| crystal | space group | case | theory | result |
|---|---|---|---|---|
| W2HfSi6 | C2/m | - | PET-OMat-S (machine-learned potential) | frequency of the lowest Γ-point optical mode (negative values denote imaginary frequencies) 113.4 cm^-1 |
| 3C-SiC | F-43m, No. 216 | +1.5% biaxial strain in the (001) plane | PBEsol+D3 | frequency of the lowest Γ-point optical mode (negative values denote imaginary frequencies) 792.2 cm^-1 |
| CaGaGeH | P3m1, No. 156 | +2% biaxial strain in the (0001) plane | PBE | frequency of the lowest Γ-point optical mode (negative values denote imaginary frequencies) 126.3 cm^-1 |
| B2 HfOs | - | -2% biaxial strain in the (111) plane | rev-vdW-DF2 | frequency of the lowest Γ-point optical mode (negative values denote imaginary frequencies) 151.9 cm^-1 |
| KSrCO₃F | P-6m2, No. 187 | +3% biaxial strain in the (11-20) plane, other dimensions held | PBE | frequency of the lowest Γ-point optical mode (negative values denote imaginary frequencies) 58.62 cm^-1; orientationally averaged electronic relative permittivity ε_r,∞ 2.256; orientationally averaged refractive index in the long-wavelength limit 1.502 |
| Ti4Ge3C | P-43m | - | LDA | frequency of the lowest Γ-point optical mode (negative values denote imaginary frequencies) -84.86 cm^-1 |
| InGaSeTe | P-6m2 | - | MACE-MPA-0+D3(BJ) (machine-learned potential) | frequency of the lowest Γ-point optical mode (negative values denote imaginary frequencies) 19.44 cm^-1 |
| Ba₂ZrTiO₆ | P4/mmm, No. 123 | +1% biaxial strain in the (100) plane, other dimensions held | PBEsol | frequency of the lowest Γ-point optical mode (negative values denote imaginary frequencies) -310.0 cm^-1 |